First-principles data

Q: What does r²SCAN give for the C_O-P_Si complex in alpha-quartz silicon dioxide (charge +1, C1 symmetry, atom: the defect's C, with 1 P and 1 Si as neighbours)?
A: The bond angle θ(P-C-Si) is 146 deg.